Calculated properties

Within r2SCAN meta-GGA, Cs2PbClI2Br3 in Fmm2 (remark: doubtful: the cell and its end members may not have kept one structure) is found to have an energy of mixing from Cs2PbClBr5 and Cs2PbClI5 in the I4mm structure of 2.529 meV/atom.